DFT results

When the reaction OH* + triazole → C2H2N3* + H2O (triazole = 1,2,4-triazole) on methyl-functionalized amorphous SiO<sub>2</sub> (model of SiOCH) with 2.8 Si-CH<sub>3</sub>/nm² and 1.4 OH/nm² (in-plane cell area 1.45 nm², pressure of the gas 10 Pa) is calculated with transition-state theory on ωB97M-V//r2SCAN+rVV10 (remark: r2SCAN+rVV10 missed its lab check on sticking probabilities; one patch of a glass that a learned potential made; the slab may have a lower form), the E<sub>a</sub>(from adsorbed state, 250 °C) in the Arrhenius rate law is 1.42 eV, the log10 of the rate constant from the adsorbed state in s⁻¹ at 250 °C is -1.6, the base-10 logarithm of the reverse rate coefficient in s⁻¹ at 250 °C is 8.7 and the decadic logarithm of the reaction probability per incident molecule at 250 °C is -10.3.